Compound	Space group	Case	Theory	Remark	Result
La2ZrRh4Sb3	P-4m2, #115	-	DFT-r2SCAN	-	near-Fermi-level density of states (DOS, window half-width ≈ 0.4 eV) 0.692 states/eV per atom
Ba6Au3Cu9Zn2As10	C2, #5	close pair	DFT-r2SCAN	-	near-Fermi-level density of states (DOS, window half-width ≈ 0.4 eV) 0.299 states/eV per atom
Cr3Rh4	C2/m, #12	-	DFT-HSE06	-	near-Fermi-level density of states (DOS, window half-width ≈ 0.4 eV) 0.738 states/eV per atom
LiPdH	P4/mmm, #123	neutral vacancy on the Li sublattice (VLi), 48-atom cell	DFT-PBEsol	-	near-Fermi-level density of states (DOS, window half-width ≈ 0.4 eV) 0.138 states/eV per atom
Pt3AuPd2Cu6	I4mm, #107	-	DFT-r2SCAN	-	near-Fermi-level density of states (DOS, window half-width ≈ 0.4 eV) 0.709 states/eV per atom; enthalpy of mixing ΔH_mix from the P4/mmm end members Pt2PdCu3 and Au2PdCu3 -6.003 meV per atom
Zr3TiN4	Cmmm, #65	-	DFT (LDA)	-	near-Fermi-level density of states (DOS, window half-width ≈ 0.4 eV) 0.370 states/eV per atom
TiTaCo2Al4	Pmm2, #25	neutral vacancy on the Ti sublattice (VTi), 32-atom cell	HSEsol+SOC	-	near-Fermi-level density of states (DOS, window half-width ≈ 0.4 eV) 0.386 states/eV per atom
Pd8SnAs2	P-1, #2	Cd at the Pd position (CdPd) (13-fold site), 1 in 24	DFT-PBEsol	-	near-Fermi-level density of states (DOS, window half-width ≈ 0.4 eV) 0.366 states/eV per atom
CaPdRuGe2	I-4m2, #119	neutral Ge interstitial (Ge_i), 25-atom cell	DFT-HSE06	-	near-Fermi-level density of states (DOS, window half-width ≈ 0.4 eV) 0.338 states/eV per atom
Co2Ga3Sn	Fmm2	-	DFT-PBEsol	-	near-Fermi-level density of states (DOS, window half-width ≈ 0.4 eV) 0.644 states/eV per atom
Ta5MoN6	P-6, #174	neutral vacancy on the N sublattice (VN), 36-atom cell	DFT-r2SCAN	-	near-Fermi-level density of states (DOS, window half-width ≈ 0.4 eV) 0.246 states/eV per atom
Ti4CrN5	R-3m, #166	neutral vacancy on the Cr sublattice (VCr), 40-atom cell	DFT-PBEsol	-	near-Fermi-level density of states (DOS, window half-width ≈ 0.4 eV) 0.409 states/eV per atom; spin polarization around the Fermi energy 0.34 %; net μ_spin per cell 5.133 μ_B; maximum local spin moment 1.739 μ_B
Pd2Au8Al	C2/m, #12	-	HSEsol	-	near-Fermi-level density of states (DOS, window half-width ≈ 0.4 eV) 0.281 states/eV per atom
TiNbGe	P-62m, #189	neutral vacancy on the Nb sublattice (VNb), 27-atom cell	DFT-r2SCAN	-	near-Fermi-level density of states (DOS, window half-width ≈ 0.4 eV) 0.564 states/eV per atom
Sc4BiTe2Se	P2/m	neutral Bi-on-Sc antisite (next to 2 Bi, 1 Se and 3 Te), 32-atom cell	DFT-HSE06	-	near-Fermi-level density of states (DOS, window half-width ≈ 0.4 eV) 0.397 states/eV per atom
W2MoVS8	Imm2, #44	neutral vacancy on the S sublattice (v_S) (site 4 of 4), 24-atom cell	rVV10	-	near-Fermi-level density of states (DOS, window half-width ≈ 0.4 eV) 0.313 states/eV per atom; spin polarization around the Fermi energy -3.84 %; net μ_spin per cell 0.757 μ_B; maximum local spin moment 0.373 μ_B
ZrTiMo2Si4	Pmm2, #25	Hf at the Zr position (HfZr), 1 in 4	BEEF-vdW	-	near-Fermi-level density of states (DOS, window half-width ≈ 0.4 eV) 0.664 states/eV per atom
NbFe4Pd	F-43m	-	DFT-r2SCAN	-	near-Fermi-level density of states (DOS, window half-width ≈ 0.4 eV) 0.705 states/eV per atom; spin polarization around the Fermi energy -44.61 %; maximum local spin moment 2.633 μ_B
Sr3Ag2	R-3, #148	-	r2SCAN+D3(BJ)	-	near-Fermi-level density of states (DOS, window half-width ≈ 0.4 eV) 0.716 states/eV per atom
LaYPt4Ni6	Immm, #71	-	DFT-PBEsol	-	near-Fermi-level density of states (DOS, window half-width ≈ 0.4 eV) 1.040 states/eV per atom; spin polarization around the Fermi energy -15.35 %; G_VRH 75.36 GPa; VRH Young's modulus 198.0 GPa; highest zone-center phonon frequency of the computed cell 272.1 cm⁻¹; maximum local spin moment 0.280 μ_B
Mg3VRh4	R-3m	Fe substituting for Rh (next to 7 Mg, 6 Rh and 1 V), 1 in 16	HSEsol	-	near-Fermi-level density of states (DOS, window half-width ≈ 0.4 eV) 0.350 states/eV per atom
HfTi3Mo4C8	P2/m	neutral C vacancy (site 1 of 3), 32-atom cell	r2SCAN-L	-	near-Fermi-level density of states (DOS, window half-width ≈ 0.4 eV) 0.353 states/eV per atom
Mn3Fe4	Fmm2, #42	Co at the Mn position (CoMn) (next to 2 Fe and 6 Mn), 16.7% Co	DFT-PBEsol	doubtful	near-Fermi-level density of states (DOS, window half-width ≈ 0.4 eV) 1.192 states/eV per atom; spin polarization around the Fermi energy 39.44 %; net μ_spin per cell 23.64 μ_B; maximum local spin moment 2.338 μ_B
Hf5Ge3	P63/mcm, #193	Ti at the Hf position (TiHf) (8-fold site), 10% Ti	DFT-PBEsol	-	near-Fermi-level density of states (DOS, window half-width ≈ 0.4 eV) 0.512 states/eV per atom
Sc2Fe3Si	P63/mmc	-	DFT-PBEsol	-	near-Fermi-level density of states (DOS, window half-width ≈ 0.4 eV) 0.794 states/eV per atom; spin polarization around the Fermi energy -4.96 %; maximum local spin moment 1.440 μ_B
InGa4P2Sb3	Cm, #8	Si at the Ga position (SiGa) (next to 1 P and 3 Sb), 1 in 12	r2SCAN+SOC	-	near-Fermi-level density of states (DOS, window half-width ≈ 0.4 eV) 0.179 states/eV per atom
AlB2-type TiB2	-	Li at the Ti position (LiTi), 1 in 8	HSEsol	-	near-Fermi-level density of states (DOS, window half-width ≈ 0.4 eV) 0.142 states/eV per atom
TiAl3-type Pd3In	-	Re at the Pd position (RePd) (site 2 of 2), 1 in 24	r2SCAN+SOC	-	near-Fermi-level density of states (DOS, window half-width ≈ 0.4 eV) 0.538 states/eV per atom
Ti2GaN MAX phase	-	W at the Ti position (WTi), 1 in 16	vdW-DF-cx	-	near-Fermi-level density of states (DOS, window half-width ≈ 0.4 eV) 0.442 states/eV per atom
TiWRu3CoNi2	P-4m2, #115	-	MGGAC	-	near-Fermi-level density of states (DOS, window half-width ≈ 0.4 eV) 0.841 states/eV per atom
Li3LaNb4O12	Im-3, #204	Ag at the Li position (AgLi), 1 in 6	r2SCAN+SOC	-	near-Fermi-level density of states (DOS, window half-width ≈ 0.4 eV) 0.200 states/eV per atom
TiW2NbSe8	P-6m2, #187	Sb at the W position (SbW), 1 in 8	DFT-r2SCAN	doubtful: the cells may differ in a second way, such as a distortion that only some of them made, so their differences needn't come from the stated change	near-Fermi-level density of states (DOS, window half-width ≈ 0.4 eV) 0.390 states/eV per atom